Calculated properties

cubic Li2RhSb in F-43m by SevenNet-0 (machine-learned potential) -> shear modulus (Hill average) 19.74 GPa, Young's modulus (Hill average) 55.08 GPa, elastic constant C11 94.32 GPa, elastic constant C12 84.04 GPa, elastic constant C44 44.14 GPa, Poisson's ratio (Hill average) 0.395
tetragonal WNb2Rh3 in P4/mmm by SevenNet-l3i5 (machine-learned potential) -> shear modulus (Hill average) 50.53 GPa, Young's modulus (Hill average) 141.8 GPa, elastic constant C11 321.1 GPa, elastic constant C12 177.5 GPa, elastic constant C13 216.5 GPa, elastic constant C33 337.4 GPa
monoclinic Sn3Si4C3 in Cm by MACE-MPA-0 (machine-learned potential) -> shear modulus (Hill average) 38.83 GPa, Young's modulus (Hill average) 102.5 GPa, Poisson's ratio (Hill average) 0.319, longitudinal speed of sound in a polycrystal 5.415 km/s, transverse speed of sound in a polycrystal 2.790 km/s, elastic Debye temperature 363.2 K
rhombohedral Si3Ge11 in R3m by PET-OMAD-S (machine-learned potential) -> shear modulus (Hill average) 42.20 GPa, Young's modulus (Hill average) 105.2 GPa, elastic constant C11 132.6 GPa, elastic constant C12 41.90 GPa, elastic constant C13 33.66 GPa, elastic constant C33 139.8 GPa
monoclinic zinc molybdenum oxide in C2/c by PET-OMat-S (machine-learned potential) (remark: doubtful: the cell is unstable against strain in DFT) -> shear modulus (Hill average) 23.42 GPa, Young's modulus (Hill average) 63.47 GPa, Poisson's ratio (Hill average) 0.355, longitudinal speed of sound in a polycrystal 4.499 km/s, transverse speed of sound in a polycrystal 2.133 km/s, elastic Debye temperature 311.1 K
monoclinic LaZnHfAs3 in P2_1/m by PET-OMat-S (machine-learned potential) -> shear modulus (Hill average) 41.23 GPa, Young's modulus (Hill average) 102.7 GPa, Poisson's ratio (Hill average) 0.246, longitudinal speed of sound in a polycrystal 4.102 km/s, transverse speed of sound in a polycrystal 2.382 km/s, elastic Debye temperature 276.1 K
tetragonal ordered ZnSe0.25Te0.75 in P4/mmm by SevenNet-0 (machine-learned potential) -> shear modulus (Hill average) 16.22 GPa, Young's modulus (Hill average) 44.03 GPa, elastic constant C11 79.73 GPa, elastic constant C12 44.04 GPa, elastic constant C13 36.16 GPa, elastic constant C33 72.27 GPa
tetragonal K2MgBr2I2 in I4/mmm by SevenNet-0 (machine-learned potential) -> shear modulus (Hill average) 4.71 GPa, Young's modulus (Hill average) 12.99 GPa, elastic constant C11 31.17 GPa, elastic constant C12 12.32 GPa, elastic constant C13 11.31 GPa, elastic constant C33 28.04 GPa
orthorhombic HfTi2O in Cmmm by PET-OMAD-S (machine-learned potential) -> shear modulus (Hill average) 77.22 GPa, Young's modulus (Hill average) 195.0 GPa, Poisson's ratio (Hill average) 0.263, longitudinal speed of sound in a polycrystal 5.307 km/s, transverse speed of sound in a polycrystal 3.011 km/s, elastic Debye temperature 412.1 K
orthorhombic Hf2ZrMoSi2 in Fmm2 by PET-OMAD-S (machine-learned potential) -> shear modulus (Hill average) 85.08 GPa, Young's modulus (Hill average) 213.6 GPa, Poisson's ratio (Hill average) 0.255, longitudinal speed of sound in a polycrystal 5.178 km/s, transverse speed of sound in a polycrystal 2.968 km/s, elastic Debye temperature 380.2 K
Lu2Ni2GeSi in P-6m2 by PET-OMat-S (machine-learned potential) -> shear modulus (Hill average) 55.33 GPa, Young's modulus (Hill average) 141.1 GPa, elastic constant C11 215.3 GPa, elastic constant C12 91.88 GPa, elastic constant C13 75.17 GPa, elastic constant C33 103.4 GPa
monoclinic PbSn2ZnSe4 in Cm by MACE-MPA-0 (machine-learned potential) -> shear modulus (Hill average) 11.95 GPa, Young's modulus (Hill average) 30.41 GPa, highest zone-centre vibration of the computed cell 198.7 cm⁻¹, Poisson's ratio (Hill average) 0.273, longitudinal speed of sound in a polycrystal 2.541 km/s, transverse speed of sound in a polycrystal 1.420 km/s